DFT results

We ran DFT (r2SCAN) on the (11-20) surface of Cu3Al (P3m1) (5.3 Å film) and found that its γ_surf is 1.51 J/m2. We ran DFT (PBEsol) on a (100) slab of YNi4Sb2 (P42/mnm) (3.7 Å film) and found that its γ_surf is 1.55 J/m2. When a (110) slab of Co2NiGa3 (P4/mmm) (3.9 Å film) is calculated with DFT (PBEsol), the γ_surf is 1.77 J/m2. We ran DFT (r2SCAN) on a (101) slab of NbAu4 (I4/m) (10.5 Å film) and found that its γ_surf is 1.36 J/m2. When a (001) slab of LaZr8 (I4/mmm) (9.0 Å film) is calculated with DFT-LDA (remark: doubtful: it includes the strain energy of another functional's geometry), the γ_surf is 1.49 J/m2. When a (001) slab of CsTl2NbTe4 (I-42m) (13.5 Å film) is calculated with hybrid DFT (HSE06), the γ_surf is 0.08 J/m2. When a (11-20) slab of AgMnSe2 (R3m) (7.3 Å film) is calculated with DFT (PBEsol) (remark: not the ground state), the γ_surf is 0.39 J/m2. When a (100) slab of CoAlGe (P4/nmm) (5.8 Å film) is calculated with DFT (PBEsol), the γ_surf is 1.63 J/m2. When a (110) slab of Sc3CuO (Cmcm) (6.3 Å film) is calculated with DFT (PBEsol), the γ_surf is 1.55 J/m2. When the (001) surface of HfFe4Ge6 (I-42m) (8.6 Å film) is calculated with hybrid DFT (HSE06) (remark: doubtful: it includes the strain energy of another functional's geometry), the γ_surf is 1.99 J/m2. When a (010) slab of Au3Ag2CuIn2 (Cm) (6.0 Å film) is calculated with DFT (PBEsol), the γ_surf is 0.71 J/m2. When the (11-20) surface of MgCd2ZnS4 (R3m) (8.0 Å film) is calculated with DFT (r2SCAN), the γ_surf is 0.48 J/m2. When the (10-10) surface of PdSn (P63/mmc) (3.5 Å film) is calculated with DFT (r2SCAN), the γ_surf is 0.97 J/m2. We ran DFT (PBEsol) on the (110) surface of Zr5RuFe4 (P4/mmm) (8.9 Å film) and found that its γ_surf is 2.23 J/m2. We ran MACE-MPA-0 (machine-learned potential) on a (010) slab of BaLaAgS3 (P21/m) (4.2 Å film) and found that its γ_surf is 0.41 J/m2. We ran DFT (r2SCAN) on the (100) surface of MgCd2Hg2S5 (I-4m2) (4.1 Å film) and found that its γ_surf is 0.34 J/m2. We ran DFT (PBEsol) on the (100) surface of Hf4Rh3Zn (I4/mmm) (9.2 Å film) and found that its γ_surf is 1.70 J/m2. When the (100) surface of Cs3Ag2Cl3Br2 (I4/mmm) (10.2 Å film) is calculated with DFT (r2SCAN), the γ_surf is 0.15 J/m2. We ran HISS on a (110) slab of Co2PdNi2 (I4/mmm) (7.2 Å film) (remark: doubtful: it includes the strain energy of another functional's geometry) and found that its γ_surf is 1.19 J/m2. When a (10-10) slab of CoPd (P-3m1) (6.8 Å film) is calculated with MEAM (force field), the γ_surf is 1.89 J/m2. When a (100) slab of AgZn2GaO4 (I-42m) (4.8 Å film) is calculated with hybrid DFT (HSE06), the γ_surf is 1.18 J/m2. We ran DFT (PBEsol) on a (110) slab of Ru3CoNiAl5 (P4mm) (6.3 Å film) and found that its γ_surf is 2.38 J/m2. When a (010) slab of Hf2TiIrO8 (Cmm2) (10.1 Å film) is calculated with hybrid DFT (HSE06) (remark: doubtful: it includes the strain energy of another functional's geometry), the γ_surf is 1.05 J/m2. We ran BLYP on the (001) surface of Sr2Au (Pnnm) (6.7 Å film) (remark: doubtful: it includes the strain energy of another functional's geometry) and found that its γ_surf is 0.36 J/m2.